Calculated properties

(2×2)-O/Ru(0001) (0.25 ML, hcp hollow), surface O atom (bonded to 3 Ru, and to In of the adsorbate; 0.1 Å above the adsorbate-free surface's top heavy atom) beside the adsorbed product of the step InMe3 → InMe2* + Me*, adsorbate coverage of 0.99 per nm²; RPBE ΔSCF on r²SCAN+rVV10 geometries (remark: its lab check passed, but had no case like this; the product may have lower forms); O 1s core-level binding energy (CLBE, Fermi-level reference, aligned to one measured peak) 530.71 eV
β-SiC, Rh_{Si} center, total magnetization (μB): 0 for q = +1, 1 for q = 0; HISS (remark: this method missed its lab check); (+1/0) charge transition level above the VBM 1.90 eV; (+1/0) charge transition level below the CBM 0.86 eV
TaAs (I4₁md, #109), isolated 0.59 nm thick (001) slab, non-symmetric slab, 4 layers of atoms, tantalum-terminated upper face decorated with ordered fluorine adatoms (8.4 nm⁻²), at 300 K, current parallel to the more resistive <100> axis in the film plane; PBEsol on rescaled r²SCAN geometries (remark: not checked against measurements); width-normalized ballistic conductance at ΔEF = -0.2 eV 3.58 G₀/nm; width-normalized ballistic conductance at ΔEF = -0.1 eV 3.74 G₀/nm; width-normalized ballistic conductance at ΔEF = +0.1 eV 3.79 G₀/nm; width-normalized ballistic conductance at ΔEF = +0.2 eV 2.89 G₀/nm
gas-phase dissociation Cu(nacnac)(CNMe) → Cu(nacnac) + CNMe, CNMe: methyl isocyanide, nacnac: N,N'-dimethyl-2,4-pentanediiminato; PBE0-D3(BJ)//ωB97X-D3(BJ) (remark: not checked against measurements); 0 K bond dissociation energy 1.55 eV
F at the fcc Au Σ5 (210)[001] symmetric tilt GB, site of lowest segregation energy, one solute atom per 0.76 nm²; r2SCAN; nearest Au neighbour distance from the F solute 2.35 Å; Bader partial charge of the F impurity atom -0.69 e; V_Voronoi of the F solute 18.6 Å^3
hydroxylated monoclinic HfO₂(1̄11), with 2.3 terminal OH and 2.3 bridging OH per nm², reaction O-H* + BCl3 → O-BCl2* + HCl (first ligand exchange), simulation box cross-sectional area: 1.31 nm2; r²SCAN+rVV10; length of the newly formed B–O bond in the product 1.29 Å
ZrSi2 (Cmcm), Cr on Si's site, the lowest of the inequivalent sites; RPBE on r²SCAN geometries (remark: not checked against measurements); defect formation energy of dissolved Cr, chemical potentials fixed by bulk Cr and bulk Si 1.35 eV
single H₂ molecule on a pristine free-standing 1H-WS₂ monolayer; HSE06-D3(BJ) on r²SCAN+rVV10 geometries (remark: r2SCAN+rVV10 missed its lab check on the few such cases measured; the gas bonds to the opening on its way, and may stay there; the molecule splits and forms again on the way; partly strain, at r2SCAN+rVV10's lattice constant); ΔETS for permeation (vs. free gas) 5.15 eV
β-Ga2O3 (C2/m), Ca on Ga's site next to a vacancy of O, on the O site with 3 Ga neighbours at a mean 1.91 Å and the Ga site with 6 O neighbours at a mean 2.00 Å, net spin 1 μB at charge 0 and 0 μB at charge -1, in a metastable form at charge -1; r2SCAN (remark: one charge is never the lowest (negative U); the host also self-traps holes; such energies were too low in their lab check); vertical emission energy for radiative hole capture at charge state -1 1.01 eV
clean Mo(110) surface, C atom (bonded to H, N and C, and to Mo of the surface; one of 2 alike) of intact adsorbed imidazole, adsorbate coverage of 0.89 per nm²; PBEsol ΔSCF on r²SCAN+rVV10 geometries (remark: not checked against measurements); core-level C 1s binding-energy shift (relative to C bonded to H, C and N in gaseous imidazole, a mean over 2 such atoms, after adding the adsorbate-free surface's work function) -1.59 eV
wurtzite AlN doped with Y (16.7% of all cation sites), with the dopants restricted to alternating c-planes, stress-free Al₄₀Y₈N₄₈ supercell, coherent polarization reversal via the layered hexagonal structure; r²SCAN+rVV10; Ps along c (ΔP/2) 121.6 μC cm⁻²; mean anion displacement between the two polarization states, relative to the cations 1.177 Å; effective charge of an anion over its travel -2.96 e
a Ge vacancy near the interface of Al2O3 on Ge(001), 4.7 Å into the Ge from interface 1, the upper (001) face of Ge against Al2O3, at a site bonded to 4 Ge; HISS (remark: one site in one model; a metastable level in HSE06; not converged with the cell's size; the same calculation in HSE06 missed its lab check); ε(0/-1) − E_VBM, Ge 0.23 eV; ε(-1/-2) − E_VBM, Ge 0.02 eV